Within GGA-PBEsol, Ni2Ge [Pnma] is found to have a formation energy per atom of -0.37 eV/atom. As measured, it has a formation enthalpy of -111 kJ/mol, or -0.383 eV/atom. Within DFT-LDA, PdSi$_2$ [C2/m] (remark: doubtful: it includes the strain energy of another functional's geometry) is found to have a formation energy per atom of -0.24 eV/atom. Within PET-OMat-S (machine-learned potential), La$_2$Ru$_2$GaSi [P4mm] is found to have an elastic stiffness c44 of 14.44 GPa, a Poisson's ratio ν$_H$ in the Hill approximation of 0.281, a speed of sound (longitudinal, polycrystalline) of 3.649 km/s, a v$_t$ (polycrystal) of 2.014 km/s and a θ$_D$ from elastic constants of 237.1 K. CoNi$_5$ [Cmmm] was studied in PET-OMat-S (machine-learned potential) (remark: without LO-TO splitting), where its highest-frequency Γ mode without LO–TO splitting equals 283 cm-1.